TiPt2Cu (I4/mmm) by r²SCAN => average volume of titanium atoms by Bader partitioning 8.8 Å³, average volume of platinum atoms by Bader partitioning 18.5 Å³, average volume of copper atoms by Bader partitioning 11.1 Å³
BaCa2LaTe4 (P2/m) by r²SCAN+rVV10 => average partial charge on barium by Bader partitioning 1.31 e, average partial charge on calcium by Bader partitioning 1.45 e, average partial charge on lanthanum by Bader partitioning 1.62 e, average partial charge on tellurium by Bader partitioning -1.46 e